DFT results

transition state of the gas-phase ligand metathesis of TiI4 with Zn(C2H5)2 yielding Ti(C2H5)I3 and Zn(C2H5)I, on the singlet surface | ωB97X-D3(BJ) | Ti-I distance (breaking bond) 2.52 Å | Ti-I Mayer bond order (breaking bond) 1.25 | Zn-C distance (breaking bond) 1.98 Å | Zn-C Mayer bond order (breaking bond) 0.94 | Ti-C distance (forming bond) 3.22 Å | Ti-C Mayer bond order (forming bond) 0.09
gaseous TiI3 | PBE0-D3(BJ) | Ti-I distance (centre to ligand) 2.551 Å | intrinsic atomic orbital charge on the central Ti 0.97 e | Bader charge on the central Ti 1.57 e
product complex of the gas-phase ligand exchange TiI4 + Al(N(CH3)2)3 → Ti(N(CH3)2)I3 + Al(N(CH3)2)2I, multiplicity = 1 | ωB97X-D3(BJ) | Ti-I distance (bond that the reaction breaks) 4.32 Å | Ti-I Mayer bond order (bond that the reaction breaks) 0.00 | Al-N distance (bond that the reaction breaks) 1.94 Å | Al-N Mayer bond order (bond that the reaction breaks) 0.61 | Ti-N distance (bond that the reaction forms) 2.11 Å | Ti-N Mayer bond order (bond that the reaction forms) 0.67
gaseous TiI(OMe)3 | PBE0-D3(BJ) | Ti-I distance (centre to ligand) 2.623 Å | Ti-O distance (centre to ligand) 1.764 Å | intrinsic atomic orbital charge on the central Ti 1.36 e | Bader charge on the central Ti 2.20 e
an intermediate of the gas-phase ligand exchange TiI4 + TiCl4 → TiClI3 + TiCl3I, singlet, with both the old and the new bonds | ωB97X-D3(BJ) | Ti-I distance (bond that the reaction breaks) 2.73 Å | Ti-I Mayer bond order (bond that the reaction breaks) 0.72 | Ti-Cl distance (bond that the reaction breaks) 2.45 Å | Ti-Cl Mayer bond order (bond that the reaction breaks) 0.60 | Ti-Cl distance (bond that the reaction forms) 2.41 Å | Ti-Cl Mayer bond order (bond that the reaction forms) 0.65
gas-phase protonolysis TS for TiI4 + HCOOH → Ti(HCOO)I3 + HI, on the singlet surface | ωB97X-D3(BJ) | Ti-I distance (breaking bond) 2.97 Å | Ti-I Mayer bond order (breaking bond) 0.48 | H-O distance (breaking bond) 1.59 Å | H-O Mayer bond order (breaking bond) 0.15 | Ti-O distance (forming bond) 1.85 Å | Ti-O Mayer bond order (forming bond) 0.75